An O atom (bonded to 1 In, 1 Ga and 1 Zn; 3.25 Å from the defect) at interstitial H (charge +1; as a hydroxyl; nearest metals Zn at 2.5 Å, Ga at 2.7 Å, In at 2.8 Å, Zn at 2.9 Å and Zn at 3.0 Å) in amorphous InGaZnO4 with a low mass density of 5.53 g cm⁻³ was studied in LAK on r2SCAN geometries (remark: such values missed their lab check; a learned potential made the glass; the sign means little, as η is near 1), where its NQCC C_Q for ¹⁷O equals -4.28 MHz.